Calculated properties

optB88-vdW predicts that TaPt (Pmma) has a softest optical mode frequency at q = 0 (negative if unstable) of 62.24 cm^-1.
MACE-MPA-0 (machine-learned potential) gives CrCo<sub>5</sub> (Cmmm, No. 65) a G<sub>VRH</sub> of 114.7 GPa, a Hill-averaged Young's modulus of 289.2 GPa, a Poisson's ratio ν<sub>H</sub> in the Hill approximation of 0.261, a speed of sound (longitudinal, polycrystalline) of 6.332 km/s, a v<sub>t</sub> (polycrystal) of 3.600 km/s and a Debye temperature derived from elastic moduli of 538.3 K.
GGA-PBEsol predicts that ZrPd<sub>2</sub>PtSi<sub>4</sub> (Pm, No. 6) (lattice fixed to that of ZrPd<sub>2</sub>NiSi<sub>4</sub>) has a mean density of states in a window of roughly ±0.2 eV centred on E<sub>F</sub> of 0.361 states/eV per atom.
HSE06 gives Hf<sub>2</sub>TiO<sub>5</sub> (Cmc2<sub>1</sub>, No. 36) (P = 8 GPa) (remark: doubtful) a calculated energy band gap of 1.46 eV.